DFT results

Calculations on AlGa2In3N3As3 (Cm, no. 8) with PET-OMAD-S (machine-learned potential) yield an incompressibility of 88 GPa.
Calculations on Nb2TaSi2Ge4 (P1, no. 1) with PET-OMAD-S (machine-learned potential) yield an incompressibility of 157 GPa.
Calculations on YIrBi (P-62m) with PBEsol yield an incompressibility of 119 GPa.
Calculations on Ni4PdCo (Cmmm, no. 65) with EAM (force field) yield an incompressibility of 169 GPa.
With PBEsol, we obtain for Fe3RhCo2 (P4/mmm) an incompressibility of 221 GPa.
Calculations on Ni3Cu3Pt2Fe2 (Pm, no. 6) with EAM (force field) yield an incompressibility of 150 GPa.
With PBEsol, we obtain for Mo2LaSi2C (P4/mmm, no. 123) an incompressibility of 180 GPa.
With PET-OMat-S (machine-learned potential), we obtain for Nb6AlGaC2 (Amm2) an incompressibility of 177 GPa.